First-principles data

MnGeTe3 (R-3) by r2SCAN+rVV10 => magnetic moment 0.80 μB/atom
NiPd2 (#12) by TASK => magnetic moment 0.50 μB/atom
CuFe3Sb4Te4 (#6) by SOGGA (remark: not the ground state) => magnetic moment 0.57 μB/atom
O8RuSr4Ti (#65) by DFT (LDA) => magnetic moment 0.14 μB/atom
Cs2IrOCl5 (Cmcm) by DFT-PBEsol => magnetic moment 0.22 μB/atom
NaCl-type SbU(001) slab, 9.1 Å film by DFT-r2SCAN (remark: doubtful: the cell isn't fully relaxed) => magnetic moment 1.48 μB/atom
TaRhCoZn (F-43m), (110) surface, 8.5 Å film by DFT-r2SCAN => magnetic moment 0.18 μB/atom
scheelite CeNbO4 by PBEsol+SOC => magnetic moment 0.15 μB/atom
CrKO2(11-20) slab (#194), 6.1 Å film by DFT-HSE06 (remark: not the ground state) => magnetic moment 0.75 μB/atom
MnNiP (P4/nmm), (100) surface, 8.4 Å film by DFT (LDA) => magnetic moment 1.08 μB/atom
Sn2V, thin film exposing the (0001) face, about 7 Å thick, with Pb for the outermost Sn by WC => magnetic moment 0.96 μB/atom
FeNi2(001) slab (#63), 8.7 Å film by HISS (remark: doubtful: the cells may be in different spin or electronic states, so their differences needn't come from the stated change) => magnetic moment 1.67 μB/atom
Fe3Co3Ni (R3m), (11-20) surface, 4.9 Å film by DFT-r2SCAN => magnetic moment 2.17 μB/atom
Au3Mn, thin film exposing the (0001) face, about 9 Å thick, with Pt for the outermost Au by DFT-r2SCAN => magnetic moment 1.16 μB/atom
Hf3Ir2Mn(110) slab (#123), 9.2 Å film by DFT-r2SCAN => magnetic moment 0.28 μB/atom
F6FeY (#12) by DFT-HSE06 => magnetic moment 0.62 μB/atom